| Compound | Symmetry | System | Method | Remark | Result |
|---|---|---|---|---|---|
| InAs | P63mc | slip by 1/3[-12-10] on (10-10), between atomic planes 1.24 Å apart, between its closer planes | LDA on r²SCAN geometries | not checked against measurements | γ_usf with in-plane atomic positions held fixed and relaxation along the plane normal 1557 mJ/m² |
| cubic Ge | Fd3̄m | 1/6[112̄](111) slip, slip between the narrowly spaced planes (glide set), 10×10²⁰ valence-band holes per cubic centimetre | PBEsol on r²SCAN geometries | not checked against measurements | γ_usf with in-plane atomic positions held fixed and relaxation along the plane normal 1315 mJ/m²; GSFE at full slip (normal relaxation only) 64.6 mJ/m² |
| cubic ZnSe | F4̄3m | 1/2[11̄0](111) slip, on the shuffle plane | HSE06 on r²SCAN geometries | not checked against measurements | unstable stacking-fault energy, also relaxed sideways 745 mJ/m² |
| hexagonal Be | P6₃/mmc | 1/3[1̄21̄0](101̄1) slip | r²SCAN | not checked against measurements | unstable stacking-fault energy, also relaxed sideways 1690 mJ/m²; fractional slip displacement at the energy maximum, with lateral as well as normal relaxation 0.5 |
| cubic W | Im3̄m | 1/2[11̄1](110) slip, ε_⊥ = +3% (tension positive), energies as enthalpies at the resulting constant normal stress | RPBE on r²SCAN geometries | not checked against measurements | γ_usf with in-plane atomic positions held fixed and relaxation along the plane normal 1413 mJ/m² |
| tetragonal CuAu | P4/mmm | 1/2[11̄0](111) slip | RPBE on r²SCAN geometries | not checked against measurements | γ_usf with in-plane atomic positions held fixed and relaxation along the plane normal 415 mJ/m² |
| NiSi | Pnma | slip by [010] on (101), between atomic planes 1.36 Å apart, axes b < a < c | PBEsol on r²SCAN geometries | not checked against measurements | γ_usf with in-plane atomic positions held fixed and relaxation along the plane normal 1611 mJ/m² |
| hexagonal Sc | P6₃/mmc | 1/3[1̄21̄0](101̄0) slip | r²SCAN | not checked against measurements | γ_usf with in-plane atomic positions held fixed and relaxation along the plane normal 210 mJ/m²; normalised shear displacement at the peak of the γ-line, out-of-plane relaxation only 0.5; maximum restoring stress, relaxation along the plane normal only 2.65 GPa |